First-principles data

At the r2SCAN level, the (110) surface of Ca2PtAs2 (C2/m) (7.9 Å film) shows a vacuum work function of 4.12 eV. At the optB88-vdW level, the (001) surface plane of LaIr$_4$Ge$_6$ (I$\bar{4}$2m, tetragonal) (13.4 Å slab) shows a vacuum work function of 4.78 eV. According to r2SCAN, the (001) surface plane of Fe$_3$Ni$_8$ (C2/m, monoclinic) (8.6 Å slab) has a vacuum work function of 4.28 eV. According to r2SCAN, the (11$\bar{2}$0) surface plane of Ru$_2$CoCu (P$\bar{6}$m2, hexagonal) (6.5 Å slab) has a vacuum work function of 4.45 eV.